DFT-r2SCAN predicts that TiMn2Pt3 [Cmmm] has a N(EF) of 0.47 per eV per atom.
r²SCAN+rVV10 gives ordered Cs₀.₅K₀.₅Cl [R3̄m] a cesium electric field gradient (Vzz) of -6.00 ×10²¹ V/m², an EFG asymmetry (Cs) of 0.00, a Cs quadrupolar coupling constant CQ (absolute value) of 0.497 MHz, a highest-frequency Cs NQR line of 0.107 MHz, a potassium electric field gradient (Vzz) of 0.73 ×10²¹ V/m² and an EFG asymmetry (K) of 0.00.
r²SCAN+rVV10 shifted to the HSE06 gap predicts that TlNpSe2F [P21/m] has a n(589 nm) at 8° from the a axis of 2.39, a refractive index at 589 nm approximately along c* of 2.86 and a refractive index for 589 nm light polarised parallel to the b-axis of 3.06.
DFT-r2SCAN gives Y2Zr2O7 [C2/m] a single-crystal elastic constant C46 of 20.3 GPa.
DFT-r2SCAN predicts that AgPdIrF6 [P42nm] has an in-plane electron effective mass m*ab of 26 m0 and an effective mass of electrons along the crystallographic c axis of 14 m0.
DFT-r2SCAN predicts that BaIrZnAl2 [P4/mmm] has an imaginary dielectric function ε2 (interband only) at 3 eV of 16 and an imaginary dielectric function ε2 (interband only) at 5 eV of 7.7.
DFT-r2SCAN gives NbPdB [Cmcm] a bulk modulus B of 241 GPa.
DFT-r2SCAN predicts that LaYPtCu [Amm2] has a plasma frequency ωp of 4.09 eV, an rms Fermi velocity ⟨v_F²⟩^(1/2) of 4.45 ×10⁵ m/s, a ρ0λ product of 14.4 ×10⁻¹⁶ Ω m², a ħω_p,min of 3.34 eV, an ωp,max of 4.47 eV and a resistivity × MFP along the best axis of 12.4 ×10⁻¹⁶ Ω m².
DFT-r2SCAN gives ZrTa₅Ru₆ [P2/m] an average Bader charge of Zr of 1.59 e, an average Bader charge of Ta of 1.16 e and an average Bader charge of Ru of -1.23 e.
r²SCAN+rVV10 gives dimethylammonium trichlorocuprate [P1̄] a net magnetization of 0.03 μB per atom.
DFT-r2SCAN gives La2Pd6Cu [C2/m] an optical absorption per unit volume of a small spherical particle in water between 400 and 700 nm of 14 μm²/μm³ and an optical absorption per unit volume of a small spherical particle in water between 700 and 1350 nm of 5.4 μm²/μm³.
DFT-r2SCAN gives Fe₅Co₄ [I4/mmm] an average Bader charge of Fe of 0.15 e and an average Bader charge of Co of -0.19 e.
r²SCAN+rVV10 predicts that K2NpGeTe4 [P2/m] has a germanium electric field gradient (Vzz) of 2.44 ×10²¹ V/m², an EFG asymmetry (Ge) of 0.34, a Ge quadrupolar coupling constant CQ (absolute value) of 11.6 MHz and a highest-frequency Ge NQR line of 1.91 MHz.
r²SCAN+U predicts that BiFe(BO3)2 [R-3] has a shear modulus of elasticity of 67.6 GPa, an E of 178 GPa, a Poisson's ratio σ of 0.31, a density of 5.85 g/cm³, an incompressibility K of 152 GPa and a universal anisotropic index of 1.3.
DFT-r2SCAN predicts that ZrCo₄Al₈ [I4/mmm] has a shear modulus of elasticity of 102 GPa, an E of 252 GPa, a Poisson's ratio σ of 0.23, a density of 5.12 g/cm³, an incompressibility K of 155 GPa and a universal anisotropic index of 0.20.
DFT-r2SCAN gives Dy₃(SeO₃)₄F [P6₃mc] a conduction-band effective mass of 10.00 m0.